{"formula": "AgAuPdY", "sg": "I-4m2", "xc": "r2SCAN+SOC", "near-Fermi-level density of states (DOS, window half-width ≈ 0.4 eV) [states/eV per atom]": 0.429}
{"formula": "TiNbCN", "sg": "C2/m", "xc": "r2SCAN+rVV10", "near-Fermi-level density of states (DOS, window half-width ≈ 0.4 eV) [states/eV per atom]": 0.369}
{"formula": "In2AlTe4", "sg": "I-42m", "xc": "GGA-PBEsol", "near-Fermi-level density of states (DOS, window half-width ≈ 0.4 eV) [states/eV per atom]": 0.287}
{"formula": "AuBi2Pd3Sb6", "sg": "R-3", "xc": "r2SCAN+SOC", "near-Fermi-level density of states (DOS, window half-width ≈ 0.4 eV) [states/eV per atom]": 0.384}